Calculated properties

Task: estimate the PBEsol (partly with r²SCAN force constants) + T-matrix and Boltzmann transport result for Ba on Ga's site in zinc-blende GaAs (F-43m) (charge -1, Ba relaxed off the site, no free-carrier scattering, 1e20 defects/cm³, 300 K, relaxation-time approximation) (remark: the same calculation in r2SCAN missed its lab check on dopants that give free carriers; the defect's scattering is probably a little low; from a small supercell, whose images affect the defect strongly; rough, as an atom is too loosely held to be harmonic).
Answer: phonon frequency (below which 50% of the heat is carried) 2.1 THz and phonon mean free path (below which 50% of the heat is carried) 45 nm

Q: What does r²SCAN + T-matrix and Boltzmann transport give for chlorine at an interstitial site (Cl(i)) in diamond (C) (charge +1, no free-carrier scattering, 1e20 defects/cm³, 300 K, relaxation-time approximation) (remark: this method missed its lab check on dopants that give free carriers)?
A: The phonon frequency (below which 50% of the heat is carried) is 6.6 THz and the phonon mean free path (below which 50% of the heat is carried) is 530 nm.

Task: estimate the r²SCAN + T-matrix and Boltzmann transport result for beryllium on the gallium site (BeGa) in monoclinic Ga2O3 (tetrahedral Ga site, charge -1, no free-carrier scattering, 1e20 defects/cm³, 300 K, relaxation-time approximation) (remark: this method missed its lab check on dopants that give free carriers; the defect's scattering is probably a little low; the change in the bonds probably reaches beyond the atoms calculated).
Answer: phonon frequency (below which 50% of the heat is carried) 2.2 THz and phonon mean free path (below which 50% of the heat is carried) 89 nm

Q: What does r²SCAN + T-matrix and Boltzmann transport give for scandium on the indium site (ScIn) in c-In2O3 (C2-symmetric In site, neutral, 1e20 defects/cm³, 300 K, relaxation-time approximation) (remark: this method missed its lab check)?
A: The phonon frequency (below which 50% of the heat is carried) is 1.5 THz and the phonon mean free path (below which 50% of the heat is carried) is 120 nm.

Q: What does HSE06 (partly with r²SCAN force constants) + T-matrix and Boltzmann transport give for a substitutional platinum atom (PtGe) in diamond-cubic Ge (Fd-3m, No. 227) (neutral, 1e20 defects/cm³, 300 K, relaxation-time approximation) (remark: the same calculation in r2SCAN missed its lab check; rough, as its electronic state depends on the k-points; rough, as an atom is too loosely held to be harmonic; the force constants are rough)?
A: The phonon frequency (below which 50% of the heat is carried) is 2.8 THz and the phonon mean free path (below which 50% of the heat is carried) is 35 nm.

Task: estimate the r²SCAN + T-matrix and Boltzmann transport result for aluminum on the carbon site (AlC) in 4H-SiC (P63mc, No. 186) (4H polytype, hexagonal (h) C site, charge -1, no free-carrier scattering, 1e20 defects/cm³, 300 K, relaxation-time approximation) (remark: this method missed its lab check on dopants that give free carriers; the defect's scattering is probably a little low).
Answer: phonon frequency (below which 50% of the heat is carried) 2.6 THz and phonon mean free path (below which 50% of the heat is carried) 1600 nm

Task: estimate the HSE06 (partly with r²SCAN force constants) + T-matrix and Boltzmann transport result for aluminum at an interstitial site (Al(i)) in diamond cubic Si (charge +1, no free-carrier scattering, 1e20 defects/cm³, 300 K, relaxation-time approximation) (remark: the same calculation in r2SCAN missed its lab check on dopants that give free carriers; from a small supercell, whose images affect the defect strongly).
Answer: phonon frequency (below which 50% of the heat is carried) 1.7 THz and phonon mean free path (below which 50% of the heat is carried) 1600 nm

Task: estimate the r²SCAN + T-matrix and Boltzmann transport result for nitrogen on the antimony site (NSb) in B3 AlSb (neutral, 1e20 defects/cm³, 300 K, relaxation-time approximation) (remark: this method missed its lab check).
Answer: phonon frequency (below which 50% of the heat is carried) 1.1 THz and phonon mean free path (below which 50% of the heat is carried) 630 nm

Task: estimate the PBEsol (partly with r²SCAN force constants) + T-matrix and Boltzmann transport result for Ge on Ga's site in wurtzite GaN (P63mc) (charge +1, no free-carrier scattering, 1e20 defects/cm³, 300 K, relaxation-time approximation) (remark: the same calculation in r2SCAN missed its lab check on dopants that give free carriers; the defect's scattering is probably a little low).
Answer: phonon frequency (below which 50% of the heat is carried) 2.9 THz and phonon mean free path (below which 50% of the heat is carried) 470 nm

Task: estimate the PBEsol (partly with r²SCAN force constants) + T-matrix and Boltzmann transport result for Nb on Ge's site in zinc-blende GeSi (F-43m) (ordered model, charge +1, Nb relaxed off the site, no free-carrier scattering, 1e20 defects/cm³, 300 K, relaxation-time approximation) (remark: the same calculation in r2SCAN missed its lab check on dopants that give free carriers; from a small supercell, whose images affect the defect strongly; the real, disordered material conducts heat much less well).
Answer: phonon frequency (below which 50% of the heat is carried) 1.2 THz and phonon mean free path (below which 50% of the heat is carried) 980 nm

Q: What does PBEsol (partly with r²SCAN force constants) + T-matrix and Boltzmann transport give for arsenic on the aluminum site (AsAl) in 2H-AlN (charge -2, As relaxed off the site, no free-carrier scattering, 1e20 defects/cm³, 300 K, relaxation-time approximation) (remark: the same calculation in r2SCAN missed its lab check on dopants that give free carriers; the defect's scattering is probably a little low; from a small supercell, whose images affect the defect strongly)?
A: The phonon frequency (below which 50% of the heat is carried) is 4.7 THz and the phonon mean free path (below which 50% of the heat is carried) is 48 nm.

Task: estimate the r²SCAN + T-matrix and Boltzmann transport result for beryllium on the hafnium site (BeHf) in monoclinic HfO2 (charge -2, Be relaxed off the site, like an interstitial beside a vacancy, no free-carrier scattering, 1e20 defects/cm³, 300 K, relaxation-time approximation) (remark: this method missed its lab check on dopants that give free carriers; the defect's scattering is probably a little low; the host's anharmonic force constants fit less well than usual).
Answer: phonon frequency (below which 50% of the heat is carried) 2.1 THz and phonon mean free path (below which 50% of the heat is carried) 29 nm

Task: estimate the r²SCAN + T-matrix and Boltzmann transport result for W on Ga's site in ZnInGaO4 (R3m) (ordered model, charge +3, no free-carrier scattering, 1e20 defects/cm³, 300 K, relaxation-time approximation) (remark: this method missed its lab check on dopants that give free carriers; the defect's scattering is probably a little low; the real, disordered material conducts heat much less well).
Answer: phonon frequency (below which 50% of the heat is carried) 1.3 THz and phonon mean free path (below which 50% of the heat is carried) 250 nm

Task: estimate the r²SCAN + T-matrix and Boltzmann transport result for phosphorus on the silicon site (PSi) in β-Si3N4 (P63/m, No. 176) (charge -1, P relaxed off the site, like an interstitial beside a vacancy, no free-carrier scattering, 1e20 defects/cm³, 300 K, relaxation-time approximation) (remark: this method missed its lab check on dopants that give free carriers; the defect's scattering is probably a little low; this method makes the pure crystal's conductivity far too high).
Answer: phonon frequency (below which 50% of the heat is carried) 3.5 THz and phonon mean free path (below which 50% of the heat is carried) 390 nm

Q: What does HSE06 (partly with r²SCAN force constants) + T-matrix and Boltzmann transport give for fluorine on the arsenic site (FAs) in cubic BAs (F-43m, No. 216) (charge -1, 1 unpaired electron, F relaxed off the site, no free-carrier scattering, 1e20 defects/cm³, 300 K, relaxation-time approximation) (remark: the same calculation in r2SCAN missed its lab check on dopants that give free carriers; leaves out scattering by the defect's spin or reorientation)?
A: The phonon frequency (below which 50% of the heat is carried) is 1.9 THz and the phonon mean free path (below which 50% of the heat is carried) is 680 nm.

Task: estimate the PBEsol (partly with r²SCAN force constants) + Boltzmann transport (3- and 4-phonon and isotope scattering) result for wurtzite BeO (P63mc) (300 K, relaxation-time approximation).
Answer: phonon frequency (below which 10% of the heat is carried) 2.5 THz, phonon frequency (below which 50% of the heat is carried) 10 THz and phonon frequency (below which 90% of the heat is carried) 16 THz